Computed values

4H-SiC, substitutional vanadium impurity at the Si site, 4H polytype, quasi-cubic Si site, q = -1, spin moment 2 μB, without phonon-carrier scattering, isotropic average by r2SCAN + T-matrix and Boltzmann transport (remark: this method missed its lab check on dopants that give free carriers; the defect's scattering is probably a little low; leaves out scattering by the defect's spin or reorientation) -> defect concentration at which κ_latt(300 K) is 10% below its defect-free value 4.7e+18 cm⁻³, defect concentration at which κ_latt(300 K) is 50% below its defect-free value 1.1e+20 cm⁻³
AuAl (P21/m), Al on Au's site paired with one Au vacancy, cell with β = 92° by DFT (PBEsol) (remark: the same calculation in r2SCAN missed its lab check on diffusion in compounds; a lower path may exist; the path runs obliquely to this direction) -> energy barrier for defect migration across (100) 1.36 eV, QD across (100), sum of formation and migration energies, stoichiometric crystal, 300 °C 3.08 eV, barrier height from the lowest metastable configuration along the hop across (100) 1.34 eV, energy barrier for defect migration across (001) 1.36 eV, QD across (001), sum of formation and migration energies, stoichiometric crystal, 300 °C 3.08 eV, barrier height from the lowest metastable configuration along the hop across (001) 1.34 eV
unsupported 6-cation-layer slab model of the rutile (P42/mnm) TiO2 (101) surface, 2×1 cell, with 1 × (O replaced by 2 F) on each face per 50 Å² cell by LDA on r2SCAN+rVV10 geometries (remark: not checked against measurements; these methods wrongly put other TiO2 phases below rutile) -> energy relative to the bulk rutile (P42/mnm) phase and free HF and H2O at 0 K 176.2 meV per cation
Ga3≡N• dangling bond near the SiO2/polar Al0.25Ga0.75N interfaces, 0.9 Å into the Al0.25Ga0.75N from interface 2, the N face, (000-1), of Al0.25Ga0.75N against SiO2, total charge 0, reaction: N• + H2 → N-H + H by HISS (remark: one path at one site in one model; a route with other bond changes is lower; a higher saddle may be missing; not checked against measurements) -> forward reaction barrier 1.06 eV, activation energy for the reverse reaction, Ea,r 1.50 eV
gaseous CuMe2, name: dimethylcopper by r2SCAN-D4//ωB97X-D3(BJ) (remark: not checked against measurements; the double hybrid and the other functionals disagree) -> EA_v 1.07 eV, electron affinity (adiabatic) 2.02 eV, vertical detachment energy (VDE) of the anion 2.50 eV
structurally rearranged fluorine-bearing amorphous Al2O3 with 1.8 oxygen atoms per square nanometer each replaced by 2 F, 1.11 nm² surface cell by r2SCAN+rVV10 (remark: a rebuilt layer, which a real surface needn't reach; one patch of a glass that a learned potential made) -> shift of the vacuum level from the unmodified surface, relative to the potential deep in the slab 0.39 eV
TaRu (P4/mmm), r2SCAN structure by hybrid DFT (HSE06) (remark: the lattice has imaginary phonons at 295 K in one or more functionals) -> Sharvin conductance per unit area through the (001) plane 1.32 ×10¹⁵ S/m², Sharvin conductance per unit area through the (100) plane 0.979 ×10¹⁵ S/m², Sharvin conductance per unit area through the (110) plane 1.00 ×10¹⁵ S/m², Sharvin conductance per unit area through the (101) plane 1.23 ×10¹⁵ S/m², Sharvin conductance per unit area through the (111) plane 1.19 ×10¹⁵ S/m²
alpha-cristobalite SiO2 (101) surface, single silanol coverage 4.9 /nm², reaction O-MoCl4* + H2O → O-MoCl3(OH)* + HCl (co-reactant's ligand exchange; following O-H* + MoCl5 → O-MoCl4* + HCl; the grafted Mo is bonded to one O of the surface), 1.63 nm² surface cell by r2SCAN+rVV10 -> d(Mo–O) at the TS (bond formed) 1.94 Å, d(H–O) at the TS (bond formed) 1.00 Å, d(H–Cl) at the TS (bond formed) 1.39 Å, R(O-H) in the transition-state geometry, shorter of the two bonds broken 1.46 Å, transition-state interatomic distance of the O–H bond broken in the reaction, larger of two values 1.61 Å, TS bond length of the Mo–Cl bond that is cleaved 3.40 Å
amorphous Ga-Zn oxide (Ga:Zn = 2:1), O atom (bonded to 2 Ga and 1 Zn; 2.76 Å from the defect) (the lower in coupling of 2 such) at an O vacancy (charge 0; the missing O was bonded to 2 Ga and 2 Zn; nearest metals Ga at 1.4 Å, Ga at 1.6 Å, Zn at 2.1 Å, Zn at 2.6 Å and Ga at 3.4 Å) by DFT (r2SCAN) (remark: such values missed their lab check; a learned potential made the glass) -> oxygen-17 quadrupolar coupling C_Q 5.90 MHz, quadrupole asymmetry parameter η 0.39
tetragonal Hf0.5Zr0.5O2:Ce (P42/nmc, Ce at 6.25% of cations), epitaxial constraint: polar phase (111), biaxial strain +1%, orientation of lowest energy for this phase, 1 SQS, Hf15Zr15Ce2O64 by DFT (r2SCAN) (remark: not checked against measurements; the tetragonal cell has distorted in this method) -> calculated E_gap (counting any defect levels) 2.5 eV
bare Cu(111), bis(ethylcyclopentadienyl)ruthenium adsorbed on a full inhibitor layer of CF3COOH (bound by CF3COOH → C2O2F3* + ½ H2; 6.1 per nm²), 1.48 nm² cell, gas at 10 Pa by transition-state theory on optB88-vdW//r2SCAN+rVV10 (remark: not checked against measurements; the adsorbed precursor is ionized, so this holds only at about one per cell; with estimated vibrations) -> log₁₀ of the equilibrium fractional surface coverage of the undissociated molecule at 250 °C, reactions excluded -3.4
gas-phase reaction RhCp(cod) → RhCp + cod, cod: 1,5-cyclooctadiene by a collision-limit estimate on r2SCAN-D4//PBE0-D3(BJ) (remark: not checked against measurements) -> maximum possible log10 k∞ at 200 °C, k∞ in s⁻¹ -21.8, maximum possible log10 k∞ at 300 °C, k∞ in s⁻¹ -14.4, maximum possible log10 k∞ at 400 °C, k∞ in s⁻¹ -9.3
reaction Mo((CH3)3CN)2* → Mo(CH3C(CH2)(CH3)N)((CH3)3CN)* + H* on Mo(321) by harmonic transition-state theory on optB88-vdW//rev-vdW-DF2 (remark: the same calculation in rev-vdW-DF2 missed its lab check on barriers) -> 200 °C forward rate constant, log10(k/s⁻¹) 8.3, 300 °C forward rate constant, log10(k/s⁻¹) 9.1, 400 °C forward rate constant, log10(k/s⁻¹) 9.7, log10 of the reverse reaction rate per site in s⁻¹ at unit coverages and 300 °C -0.3
SiO2/Si(110) interface, Si atom (bonded to 4 Si at 2.35 to 2.36 Å; 3.0 Å from the defect's centre; 6.5 Å into the Si from the interface) at interstitial H (charge +1; 7.6 Å into the Si from the interface) in a stack by HSE06 ΔSCF (remark: atoms' shifts narrowly missed their lab check; one small model of the interface; the frozen core made Si's shifts 12% too large in test molecules) -> ΔEB(Si 2p) relative to the same atom in the defect-free system 0.41 eV
monoclinic CuAl (#12), Cu self-interstitial (Cu_i), angle between the a and c axes of 125° by DFT (r2SCAN) (remark: this method missed its lab check on diffusion in compounds; the path runs obliquely to this direction) -> energy barrier for migration in the a direction, Em 1.58 eV, sum of defect formation energy and migration barrier along a, stoichiometric crystal at 300 °C 2.10 eV, migration energy Em (∥ c) 1.58 eV, activation enthalpy for diffusion parallel to c, ΔHf + ΔHm, at stoichiometry and 300 °C 2.10 eV
monoclinic InGaZnO4 (#10), substitutional Sn impurity at the In site complexed with an In monovacancy (SnIn–VIn), row-wise Ga–Zn order, spin-1/2 centre of charge -1, on the In site with 6 In–O bonds averaging 2.19 Å and the In site with 6 In–O bonds averaging 2.19 Å, symmetry close to C1 by r2SCAN on HSE06 geometries -> sum of Ga atomic spin populations 0.00 electrons, sum of In atomic spin populations -0.01 electrons, sum of O atomic spin populations 0.99 electrons, sum of Sn atomic spin populations 0.00 electrons, sum of Zn atomic spin populations 0.03 electrons
Ta(O2)(OH)4(H2O)⁻ (aq), pentagonal bipyramidal, singlet, ligand bound by 2 O; ligand, in any protonation state: peroxide by B3LYP-D4/C-PCM with 12 explicit outer waters -> mean coordination bond length ⟨Ta–O_lig⟩ 2.005 Å, average Ta–O(hydroxide) bond length 2.027 Å, average Ta–O distance to the coordinated water molecules 2.252 Å, number of H-bonds donated by the solute to the outer waters 5, H-bond count with outer waters (solute as acceptor) 7
SiI3OCH3(ads) on TaSi2(10-12) with Si termination by r2SCAN+rVV10//rev-vdW-DF2 (remark: the same calculation in rev-vdW-DF2 missed its lab check on binding energies) -> adsorption free energy in the harmonic approximation at 200 °C and 10 Pa 0.72 eV, adsorption free energy in the harmonic approximation at 300 °C and 10 Pa 1.01 eV, adsorption free energy in the harmonic approximation at 400 °C and 10 Pa 1.29 eV
Σ59 (553)[1-10] symmetric tilt grain boundary in rock-salt HfN by r2SCAN + Landauer transport (remark: this method missed its lab check on pure metals' clean boundaries; a lower structure may exist; may depend on the cell's size; may not be converged) -> resistance-area product 3.55 fΩ m², mean electron reflectivity 80.7 %, Landauer conductance divided by cross-sectional area 0.2270 ×10¹⁵ S/m²
first intermediate in the aqueous cleavage of the Si-N bond of Si(NH2)3-N(SiH3)2 (a cluster model of silicon nitride) by HF with HCl, 3 further explicit waters, etchant at 1 mol/L, its parts already together, associative path; at this point: adduct by ωB97M-V/SMD//B3LYP-D4 -> Wiberg bond index (WBI) for the Si-N bond to the departing group 0.74, q_IAO(central Si) 1.72 e, intrinsic atomic orbital (IAO) charge of the departing nitrogen -1.33 e, Wiberg bond order (WBO) of the new silicon–oxygen bond 0.41
first transition structure in the reaction where HF cleaves the Si–N bond of Si(NH2)3–NH2 (a molecular model of silicon nitride) in water, 3 further explicit waters, etchant at 1 mol/L, associative path; at this point: Si-F forms by ωB97M-V/SMD//B3LYP-D4 -> Wiberg bond index (WBI) for the Si-N bond to the departing group 0.50, q_IAO(central Si) 1.75 e, intrinsic atomic orbital (IAO) charge of the departing nitrogen -0.77 e, WBI of the forming Si–F bond 0.17
electron-impact cracking of SnFCl gas to SnF⁺ + Cl + 2e⁻ by B2GP-PLYP-D3(BJ)//ωB97X-D3(BJ) (remark: not checked against measurements) -> 0 K thermochemical limit for the reaction 11.23 eV
amorphous In-Ga-Zn oxide (In:Ga:Zn = 5:1:6), In atom (with a share of the trapped electrons; neighbours O at 2.16, 2.23 and 2.25 Å; nearest metal Zn at 2.83 Å; 2.78 Å from the defect) at interstitial H (charge -1; as a hydroxyl; nearest metals Zn at 2.4 Å, Ga at 2.5 Å, Zn at 2.6 Å, In at 2.8 Å and In at 3.0 Å) by HSE06 on r2SCAN geometries (remark: such values missed their lab check, which had only other elements; a learned potential made the glass; it may ionize in a larger cell; metals trap two of the electrons, and in HSE06 such forms are almost never as stable as charge +1) -> ¹¹⁵In C_Q -283 MHz, quadrupole asymmetry parameter η 0.71
adlayer of acac on Ru/Si-terminated CsCl-type RuSi(110), 0.97 nm² cell, acac: acetylacetonate by optB88-vdW//rev-vdW-DF2 (remark: not checked against measurements) -> mean energy of formation per adspecies at a surface density of 1.0 nm⁻², relative to CH4(g), H2O(g) and H2(g) 4.33 eV, mean energy of formation per adspecies at a surface density of 2.1 nm⁻², relative to CH4(g), H2O(g) and H2(g) 4.16 eV, mean energy of formation per adspecies at a surface density of 3.1 nm⁻², relative to CH4(g), H2O(g) and H2(g) 4.49 eV, mean energy of formation per adspecies at a surface density of 4.1 nm⁻², relative to CH4(g), H2O(g) and H2(g) 4.61 eV, mean energy of formation per adspecies at a surface density of 5.1 nm⁻², relative to CH4(g), H2O(g) and H2(g) 5.01 eV